At the PBEsol on HSE06 geometries level, the In-vacancy pair (In$_{\mathrm{Ga}}$–V$_{\mathrm{Ga}}$) in wurtzite gallium mononitride (charge -2, spin 1/2, about Cs symmetry, nucleus: Ga with 4 N at 1.85 to 1.99 Å, 3.84 Å from the atom with the most spin, mean of 2 alike) shows a ⁶⁹Ga quadrupole coupling constant of -28.5 MHz and a net unpaired spin inside the atomic Voronoi polyhedron of -0.001 electrons.